Computed values

* bilayer of α-In2Se3 (fourfold side up) on α-In2Se3 (fourfold side down) midway between AbBcA BaCcB and AbBcA CbAaC stacking, anion sites in capitals, lowest plane first, at a biaxial strain of -1%: DFT (LDA) (remark: not checked against measurements; a layer's own planes slip at some shifts, so it may keep its form only by symmetry) stacking energy with respect to AbBcA BaCcB 23.21 meV per unit cell, perpendicular distance between facing atomic planes of neighbouring layers 2.964 angstrom